| crystal | symmetry | theory | theoretical Eg [eV] |
|---|---|---|---|
| orthorhombic Mg3Ni2Hg2 | No. 65 | r²SCAN+rVV10 | 0.00 |